Calculated properties

Crystal; Symmetry; Case; observed; Theory; Remark; E_surf [J/m2]
chalcopyrite copper aluminum selenide; -; (110) facet, 3.9 Å film; -; PET-OMat-S (machine-learned potential); -; 0.29
WC-type niobium(III) nitride; P-6m2, #187; (11-20) facet, 13.2 Å film; -; PW91; doubtful: it includes the strain energy of another functional's geometry; 2.88
wurtzite zinc telluride; -; (11-20) facet, 4.2 Å film; ZnTe (F-43m): surface energy 0.56 J/m² ((110) face, fracture energy, fracture experiments); LDA; -; 0.35
rhombohedral SrTiNi2Sb2; R3m, #160; (11-20) facet, 4.3 Å film; -; PBE; -; 0.97
cubic ordered In0.5Ga0.5; Pm-3m, #221; (110) facet, 7.5 Å film; -; PET-OMat-S (machine-learned potential); -; 0.27
Pb4Se3Te; C2/m; (100) surface, 21.4 Å film; -; r2SCAN; doubtful: it includes the strain energy of another functional's geometry; 0.46
cubic MnTe (manganese monotelluride); Fm-3m, #225; (110) facet, 3.9 Å film; -; PET-OMat-S (machine-learned potential); not the ground state; 0.36
BaMg2; P63/mmc; (10-10) surface, 16.8 Å film; -; PET-MAD-S 1.6 (machine-learned potential); -; 0.48
hexagonal TaVN2; P-6m2, #187; (11-20) facet, 4.3 Å film; -; PBEsol; -; 3.35
ZrRuN2; R-3m; (11-20) surface, 9.9 Å film; -; rev-vdW-DF2; doubtful: it includes the strain energy of another functional's geometry; 3.15
ZrGe; Fm-3m; (001) surface, 5.4 Å film; -; PBE; doubtful: it includes the strain energy of another functional's geometry; 0.91
TiSi2-type titanium digermanide; -; (100) facet, 4.9 Å film; -; revPBE; doubtful: it includes the strain energy of another functional's geometry; 0.84